Computed values

When a Zn dopant on an Al site in w-AlN (charge 0, spin 1/2, about C3v symmetry, nucleus: Al with 4 N at 1.87 to 1.90 Å, 1.9 Å from the atom with the most spin, mean of 3 alike) is calculated with DD-PBE0 on HSE06 geometries (remark: the isotropic part lacks core polarization), the isotropic ²⁷Al hyperfine coupling a is -23.6 MHz and the axial ²⁷Al hyperfine coupling b (A∥ = a + 2b) is 1.01 MHz.
When SiGe (F-43m) with Zn replacing 3.12% of the Ge atoms (7.3×10²⁰ cm⁻³) (ordered alloy, neutral dopants in a periodic supercell, undoped r2SCAN lattice parameters) is calculated with r2SCAN meta-GGA (remark: not checked against measurements), the mean linear lattice strain if the cell were freed is -0.017 %, the linear lattice strain per dopant density is -0.23 Å³ and the calculated change in the band gap from the dopants' lattice strain alone is -0.001 eV.
When a B atom (in a molecule with no bond to the surface; bonded to 3 O) of intact adsorbed B(OMe)3 on α-cristobalite SiO2(101) with 4.9 single silanols per nm² (coverage 0.61 per nm²) is calculated with PBEsol ΔSCF on r²SCAN+rVV10 geometries (remark: not checked against measurements), the core-level B 1s binding-energy shift (relative to B bonded to 3 O in gaseous B(OMe)3) is 0.77 eV.
When an added Sb atom in cubic CoSi2 in Fm-3m, #225 (occupying a Si site after displacing its Si atom) is calculated with RPBE + defect scattering theory (remark: not checked against measurements; less reliable, as a host atom has left its site; probably only metastable against splitting into two defects), the residual resistivity in the dilute limit is 16.0 μΩ cm per at.%.
When a shorted ferroelectric capacitor with P4mm KNbO3(001) meeting the terminal Ir plane of IrAl(001) at both interfaces (16 cation planes thick, ending in NbO2 below and KO above, CsCl-type IrAl strained to fit the film, abrupt single-domain model) is calculated with r²SCAN+rVV10 (remark: not checked against measurements), the lower principal strain of the electrode to fit the film (positive if tensile) is -6.1 % and the higher principal strain of the electrode to fit the film (positive if tensile) is -6.1 %.
When the band of the bend of OH bonded to two Hf (the higher in wavenumber of 2 such; 2 modes per cell) at the reacting site before the step O-H* + SiCl4 → O-SiCl3* + HCl on hydroxylated monoclinic HfO2(-111) with terminal and bridging OH densities of 2.3 and 2.3 nm⁻² respectively (A_cell = 1.3 nm²) is calculated with GGA-PBEsol (remark: not checked against measurements; rough, from few k-points), the infrared intensity (per cell, summed over both in-plane directions) is 220 km/mol.
We ran r²SCAN on HSE06 geometries on the complex formed by an Y dopant on a La site and a Si dopant on a La site in hexagonal La2O3 (charge 0, spin 1/2, about Cs symmetry, nucleus: La with 7 O at 2.37 to 2.83 Å, 5.2 Å from the atom with the most spin) (remark: this charge is never the stable one; the isotropic part lacks core polarization) and found that its isotropic ¹³⁹La hyperfine coupling a is -7.47 MHz and its axial ¹³⁹La hyperfine coupling b (A∥ = a + 2b) is 3.38 MHz.
We ran r2SCAN meta-GGA on a Sb dopant on a Ge site in rutile GeO2 (ground-state configuration in each charge state) (remark: not checked against measurements) and found that its relaxation volume (charge +1, Fermi level at the valence band top) is 6.7 Å³, its relaxation volume (charge +1, Fermi level at the conduction band bottom) is 14.9 Å³, its slope of the formation energy with tensile biaxial strain in the (001) plane (charge +1, Fermi level at the valence band top) is -101 meV/% and its slope of the formation energy with tensile strain under uniaxial stress along [100] (charge +1, Fermi level at the valence band top) is -27 meV/%.
We ran LAK on r²SCAN geometries on a hydroxyl's O at interstitial H (charge +1) in low-density a-InGaZnO4 (ρ = 5.24 g/cm³) (remark: such values missed their lab check; a learned potential made the glass; some sites aren't minima in HSE06; some sites include a lasting rearrangement of the glass) and found that its size of the quadrupole coupling C_Q of ¹⁷O (mean over the 5 sites where it's bonded to 1 In and 1 Ga) is 6.64 MHz and its size of the quadrupole coupling C_Q of ¹⁷O (mean over the 3 sites where it's bonded to 3 Zn) is 5.92 MHz.
We ran harmonic transition-state theory on rev-vdW-DF2 on dissociation of adsorbed SiCl4 into SiCl3* and Cl* on Ni-terminated δ-Ni2Si(100) (lattice parameters b < a < c) bearing 7.6 O atoms per nm² (lateral cell area: 1.05 nm²) (remark: this method missed its lab check on clean surfaces' barriers; the surface itself rearranges; the layer rearranges into a lower form than its reference; the layer has a lower arrangement that the search missed; counts from the reactant's rearranged layer; may include a further rebuilding of the surface) and found that its log10 of the forward rate constant in s⁻¹ (200 °C) is 5.1, its log10 of the forward rate constant in s⁻¹ (300 °C) is 6.3 and its log10 of the forward rate constant in s⁻¹ (400 °C) is 7.2.
When Ar migration by the interstitial mechanism in ScAl in Pm-3m is calculated with r2SCAN meta-GGA (remark: not checked against measurements; the whole cell distorts at a saddle, so it may depend much on the cell's size), the migration barrier for diffusion in three dimensions (without zero-point energy) is 0.72 eV and the migration barrier for diffusion in three dimensions (with zero-point energy) is 0.71 eV.
We ran GGA-PBEsol on a kink in the B step (close-packed, with a triangular microfacet) on the (111) surface of cubic Rh in Fm-3m, #225 (8-fold coordinated Rh site (neighbors within 3.20 Å) on vicinal (17 19 9) with 7.7 Å wide terraces and a kink–kink distance of 12.0 Å, no reconstruction) and found that its outward displacement from the bulk site (normal to the vicinal surface) is -0.09 Å, its mean change in its bond lengths from the bulk is -1.3 % and its centre of its occupied d states (relative to the Fermi level) is -2.48 eV.
When a Zn atom (neighbours O at 1.98, 1.99 and 2.00 Å; H at 1.60 Å; nearest metal Zn at 2.77 Å; 1.6 Å from the defect) at an O vacancy holding two H (charge 0; as two H on metals; the missing O was bonded to 1 Ga and 2 Zn; nearest metals Ga at 1.9 Å, Zn at 1.9 Å, Zn at 2.1 Å, Zn at 3.1 Å and Ga at 3.3 Å) in amorphous InGaZnO_x (In/Ga/Zn molar ratio 1/1/2) is calculated with r²SCAN ΔSCF (remark: not checked against measurements; a learned potential made the glass), the core-level Zn 2p binding-energy shift (relative to its element's mean in the defect-free film) is 0.07 eV.
When the reaction Ru(cymene)(tmm)* → Ru(CH2C(CH)CH2)(cymene)* + H* on Ru(0001) precovered with 3.8 NH per nm² (1.59 nm² cell, cymene: p-cymene, tmm: trimethylenemethane) is calculated with rev-vdW-DF2, the C-H distance in the transition state (breaking bond) is 1.57 Å, the magnitude of the transition state's imaginary frequency (rigid slab) is 855 cm-1, the net Bader charge on the adsorbate in the transition state is -0.22 e and the zero-point correction to the forward barrier is -0.12 eV.
We ran PBEsol on HSE06 geometries on the complex formed by the Co interstitial and In on a lattice site in diamond cubic Si (charge 0, spin 1, about C3v symmetry, nucleus: Si with 4 Si at 2.35 to 2.36 Å, 4.52 Å from the atom with the most spin, mean of 3 alike) (remark: the isotropic part lacks core polarization) and found that its isotropic ²⁹Si hyperfine coupling a is -3.60 MHz and its axial ²⁹Si hyperfine coupling b (A∥ = a + 2b) is -0.60 MHz.
We ran r²SCAN with semicore states on a Zn atom (bonded to 4 O at 1.92 to 2.00 Å) in amorphous InGaZnO_x (In/Ga/Zn molar ratio 1/3/6) (no defects, quench #8) (remark: such values missed their lab check; a learned potential made the glass) and found that its quadrupole coupling C_Q of ⁶⁷Zn is 24.9 MHz.
When the gas-phase ligand exchange Cu(dmap)2 + Al(CH3)2Cl → Cu(dmap)Cl + Al(dmap)(CH3)2 (dmap: 1-dimethylamino-2-propoxide) is calculated with transition-state theory with Eckart tunneling on ωB97M-V//ωB97X-D3(BJ) (remark: not checked against measurements; in ωB97M-V at 300 °C it's limited by collisions, so only an upper bound; overstated, as the saddle lies below the reactants; the pair may be trapped as a complex), the log10 of the rate constant in cm³ molecule⁻¹ s⁻¹ (100 °C, high-pressure limit) is -9.6, the log10 of the rate constant in cm³ molecule⁻¹ s⁻¹ (200 °C, high-pressure limit) is -9.5, the log10 of the rate constant in cm³ molecule⁻¹ s⁻¹ (300 °C, high-pressure limit) is -9.5 and the log10 of the rate constant in cm³ molecule⁻¹ s⁻¹ (400 °C, high-pressure limit) is -9.7.
We ran B3LYP-D4/C-PCM on the second intermediate in the aqueous cleavage of the Si-P bond of Si(OH)3-PH2 (a cluster model of phosphorus-doped silicon) by OH⁻ (3 further explicit waters, etchant at 1 mol/L, associative path; at this point: with the bond broken and a new group on the center) and found that its Si-P distance (bond to the leaving group) is 4.010 Å.
We ran DD-RSH-CAM on P on Pb's site in rock-salt PbSe in Fm-3m and found that its distance from the P atom to its nearest neighbour, Se (charge +1) is 2.31 Å and its displacement of the P atom from the lattice site (charge +1) is 0.55 Å.
When orthorhombic Pca2₁ Hf0.5Zr0.5O2 ((101)-oriented film at -2% epitaxial strain, biaxial, one Hf16Zr16O64 special quasirandom structure, uniform switching through the Pbcm phase, oxygen ions passing through the cation planes) is calculated with r²SCAN+rVV10, the mean travel of the anions relative to the cations is 0.661 Å and the effective charge of an anion over its travel is -2.02 e.
When gaseous InMe2(nBu) (name: butyldimethylindium) is calculated with binary-encounter-Bethe (BEB) theory on G0W0 levels//ωB97X-D3(BJ) (remark: this method missed its lab check), the peak total electron-impact ionization cross section is 23.5 Å².
When the reaction Ti(CH3CH(CH3)O)4* → Ti(CH3CH(CH3)O)3(CH3C(CH3)O)* + H* on Si-terminated C54-TiSi2(111) precovered with 7.7 Cl per nm² (1.82 nm² cell) is calculated with rev-vdW-DF2 (remark: this method missed its lab check on clean surfaces' barriers; the surface itself rearranges; the layer rearranges into a higher form than its reference, and a lower one may exist; may include a further rebuilding of the surface; any barrier to entering the layer is left out), the energy of the transition state relative to the gas-phase reactant is 0.63 eV.
When a Ga atom (bonded to 5 O at 1.86 to 2.04 Å) in amorphous Ga2O3 (defect-free, quenched sample 8) is calculated with r²SCAN with semicore states (remark: such values missed their lab check; a learned potential made the glass; the sign means little, as η is near 1), the quadrupole coupling C_Q of ⁷¹Ga is -9.2 MHz.
When the N-N pair (interstitial N) in cubic Mo in Im-3m, #229 (108-site supercell, pair separation 2.49 Å, 1 common host neighbor, each N coordinated by 4 Mo) is calculated with PBEsol on rescaled r²SCAN geometries (remark: not checked against measurements; the interaction reaches far, so further shells and periodic images may matter), the binding energy (positive if they attract) is -0.526 eV.